Within DFT-LDA, HfO₄W (Pc, #7) (remark: doubtful: it includes the strain energy of another functional's geometry) is found to have a formation enthalpy of -2.91 eV atom⁻¹.